{"compound": "half-Heusler HfNiSn", "space_group": "F-43m", "method": "r2SCAN+D4", "E_form [eV/atom]": -0.69}
{"compound": "Heusler Pd2TiSn", "space_group": "No. 225", "system": "geometry: r2SCAN", "method": "RPA", "remark": "from hcp Ti and white Sn", "E_form [eV/atom]": -0.70}
{"compound": "cubic calcium titanium trioxide", "space_group": "No. 221", "method": "HSE06+D3", "E_form [eV/atom]": -3.31, "expt.": "CaTiO3 (α): formation enthalpy = -1658.5 kJ/mol (298 K)"}
{"compound": "D019 Sc3In", "method": "AM05", "E_form [eV/atom]": -0.32}
{"compound": "In1 K1 O6 Te2", "space_group": "No. 62", "method": "optB88-vdW", "E_form [eV/atom]": -1.51}
{"compound": "I1 S1 Sc1", "space_group": "No. 59", "method": "RPBE", "E_form [eV/atom]": -1.62}
{"compound": "FeTe2O5Br", "space_group": "P21/c", "method": "MS2", "E_form [eV/atom]": -1.06}
{"compound": "omeiite (OsAs2)", "method": "LAK", "E_form [eV/atom]": -0.21}